- Ir₂PtRh₃ (space group P4/mmm), 193Ir Mössbauer parameters: r2SCAN Mössbauer quadrupole splitting of iridium 0.02 mm/s
- Sc2Pt5Au (space group Pbam), 197Au Mössbauer spectrum: r2SCAN Mössbauer quadrupole splitting of gold -1.14 mm/s, gold electric field gradient (Vzz) -10.8 ×10²¹ V/m², asymmetry parameter of the electric field gradient at Au 0.04
- AlIr₂La₂ (space group Immm), 193Ir Mössbauer parameters: r2SCAN Mössbauer quadrupole splitting of iridium 5.56 mm/s, iridium electric field gradient (Vzz) 32.4 ×10²¹ V/m², asymmetry parameter of the electric field gradient at Ir 0.85
- Au₆GaLa₂ (space group P3̄m1), 197Au Mössbauer parameters: r2SCAN Mössbauer quadrupole splitting of gold -1.02 mm/s, gold electric field gradient (Vzz) -9.08 ×10²¹ V/m², asymmetry parameter of the electric field gradient at Au 0.59
- Au₂NSSr₆ (space group P2₁/c), 197Au Mössbauer parameters: r2SCAN+rVV10 Mössbauer quadrupole splitting of gold -1.66 mm/s, gold electric field gradient (Vzz) -14.3 ×10²¹ V/m², asymmetry parameter of the electric field gradient at Au 0.76
- Au₃Te₄Ti (space group P4̄3m), 197Au Mössbauer parameters: r2SCAN+rVV10 Mössbauer quadrupole splitting of gold -0.92 mm/s, gold electric field gradient (Vzz) -8.69 ×10²¹ V/m², asymmetry parameter of the electric field gradient at Au 0.00
- IrNiY₆ (space group Pmc2₁), 193Ir Mössbauer parameters: r2SCAN Mössbauer quadrupole splitting of iridium 4.54 mm/s, iridium electric field gradient (Vzz) 27.6 ×10²¹ V/m², asymmetry parameter of the electric field gradient at Ir 0.64
- AuGe₂Pd (space group P3̄m1), 197Au Mössbauer parameters: r2SCAN Mössbauer quadrupole splitting of gold -1.57 mm/s, gold electric field gradient (Vzz) -14.8 ×10²¹ V/m², asymmetry parameter of the electric field gradient at Au 0.00
- Ga₂IrMg (space group P2₁/c), 193Ir Mössbauer parameters: r2SCAN Mössbauer quadrupole splitting of iridium 1.73 mm/s, iridium electric field gradient (Vzz) 10.5 ×10²¹ V/m², asymmetry parameter of the electric field gradient at Ir 0.66
- AsAuO₄ (space group Cc), 197Au Mössbauer parameters: r2SCAN+rVV10 Mössbauer quadrupole splitting of gold 1.61 mm/s, gold electric field gradient (Vzz) 13.2 ×10²¹ V/m², asymmetry parameter of the electric field gradient at Au 0.99
- AuCl₂I (space group Pnma), 197Au Mössbauer parameters: r2SCAN+rVV10 Mössbauer quadrupole splitting of gold -1.98 mm/s, gold electric field gradient (Vzz) -18.3 ×10²¹ V/m², asymmetry parameter of the electric field gradient at Au 0.38
- IrMg₄PtSn₂ (space group P6̄m2), 193Ir Mössbauer parameters: r2SCAN Mössbauer quadrupole splitting of iridium -0.47 mm/s, iridium electric field gradient (Vzz) -3.07 ×10²¹ V/m², asymmetry parameter of the electric field gradient at Ir 0.00
- Ta2VAu2 (space group I4/mmm), 197Au Mössbauer spectrum: r2SCAN Mössbauer quadrupole splitting of gold -1.34 mm/s, gold electric field gradient (Vzz) -12.7 ×10²¹ V/m², asymmetry parameter of the electric field gradient at Au 0.00
- AuCo₈ (space group I4/mmm), 197Au Mössbauer parameters: r2SCAN Mössbauer quadrupole splitting of gold 0.23 mm/s, gold electric field gradient (Vzz) 2.18 ×10²¹ V/m², asymmetry parameter of the electric field gradient at Au 0.00
- MgRhIr2 (space group Imm2), 193Ir Mössbauer spectrum: r2SCAN Mössbauer quadrupole splitting of iridium 1.23 mm/s, iridium electric field gradient (Vzz) 7.19 ×10²¹ V/m², asymmetry parameter of the electric field gradient at Ir 0.82
- Al₃AuSr (space group I4mm), 197Au Mössbauer parameters: r2SCAN Mössbauer quadrupole splitting of gold -0.77 mm/s, gold electric field gradient (Vzz) -7.27 ×10²¹ V/m², asymmetry parameter of the electric field gradient at Au 0.00
- AuLa₄SeTe₂ (space group P2/m), 197Au Mössbauer parameters: r2SCAN+rVV10 Mössbauer quadrupole splitting of gold -3.14 mm/s, gold electric field gradient (Vzz) -27.0 ×10²¹ V/m², asymmetry parameter of the electric field gradient at Au 0.77
- GeIr (space group P6₃/mmc), 193Ir Mössbauer parameters: r2SCAN Mössbauer quadrupole splitting of iridium -4.44 mm/s, iridium electric field gradient (Vzz) -28.8 ×10²¹ V/m², asymmetry parameter of the electric field gradient at Ir 0.00
- IrLi₃O₄ (space group C2/m), 193Ir Mössbauer parameters: r2SCAN Mössbauer quadrupole splitting of iridium 1.16 mm/s, iridium electric field gradient (Vzz) 7.04 ×10²¹ V/m², asymmetry parameter of the electric field gradient at Ir 0.67
- Nb5Rh4Au (space group P4/mmm), 197Au Mössbauer spectrum: r2SCAN Mössbauer quadrupole splitting of gold -2.13 mm/s, gold electric field gradient (Vzz) -20.1 ×10²¹ V/m², asymmetry parameter of the electric field gradient at Au 0.00
- CaIrP₂Ru (space group I4̄m2), 193Ir Mössbauer parameters: r2SCAN Mössbauer quadrupole splitting of iridium 0.11 mm/s, iridium electric field gradient (Vzz) 0.69 ×10²¹ V/m², asymmetry parameter of the electric field gradient at Ir 0.00
- AuPt₂Ti (space group Pmmn), 197Au Mössbauer parameters: r2SCAN Mössbauer quadrupole splitting of gold 1.64 mm/s, gold electric field gradient (Vzz) 15.3 ×10²¹ V/m², asymmetry parameter of the electric field gradient at Au 0.31
- Al₃AuY (space group Pnma), 197Au Mössbauer parameters: r2SCAN Mössbauer quadrupole splitting of gold 0.88 mm/s, gold electric field gradient (Vzz) 8.26 ×10²¹ V/m², asymmetry parameter of the electric field gradient at Au 0.03
- B₂IrNi₃ (space group C2/m), 193Ir Mössbauer parameters: r2SCAN Mössbauer quadrupole splitting of iridium 2.80 mm/s, iridium electric field gradient (Vzz) 16.6 ×10²¹ V/m², asymmetry parameter of the electric field gradient at Ir 0.76
- PtAu (space group R-3m), 197Au Mössbauer spectrum: r2SCAN Mössbauer quadrupole splitting of gold -0.31 mm/s, gold electric field gradient (Vzz) -2.97 ×10²¹ V/m², asymmetry parameter of the electric field gradient at Au 0.00
- IrNi₂Zn (space group Cm), 193Ir Mössbauer parameters: r2SCAN Mössbauer quadrupole splitting of iridium -0.66 mm/s, iridium electric field gradient (Vzz) -4.23 ×10²¹ V/m², asymmetry parameter of the electric field gradient at Ir 0.28
- AgB₂Ir₂ (space group I4/mmm), 193Ir Mössbauer parameters: r2SCAN Mössbauer quadrupole splitting of iridium 1.94 mm/s, iridium electric field gradient (Vzz) 12.6 ×10²¹ V/m², asymmetry parameter of the electric field gradient at Ir 0.00
- AuEuGdTe₃ (space group P2₁/m), 197Au Mössbauer parameters: r2SCAN+rVV10 Mössbauer quadrupole splitting of gold 1.03 mm/s, gold electric field gradient (Vzz) 9.24 ×10²¹ V/m², asymmetry parameter of the electric field gradient at Au 0.56
- AuGeP (space group C2), 197Au Mössbauer spectrum: r2SCAN Mössbauer quadrupole splitting of gold 5.28 mm/s, gold electric field gradient (Vzz) 49.7 ×10²¹ V/m², asymmetry parameter of the electric field gradient at Au 0.10
- IrAu4Zn5 (space group P4/mmm), 193Ir Mössbauer spectrum: r2SCAN Mössbauer quadrupole splitting of iridium 1.69 mm/s, iridium electric field gradient (Vzz) 10.9 ×10²¹ V/m², asymmetry parameter of the electric field gradient at Ir 0.00
- IrMoV₆ (space group Amm2), 193Ir Mössbauer parameters: r2SCAN Mössbauer quadrupole splitting of iridium 0.32 mm/s, iridium electric field gradient (Vzz) 1.92 ×10²¹ V/m², asymmetry parameter of the electric field gradient at Ir 0.66
- Ba₄BrI₂Ir (space group P2/m), 193Ir Mössbauer parameters: r2SCAN+rVV10 Mössbauer quadrupole splitting of iridium 4.91 mm/s, iridium electric field gradient (Vzz) 31.0 ×10²¹ V/m², asymmetry parameter of the electric field gradient at Ir 0.40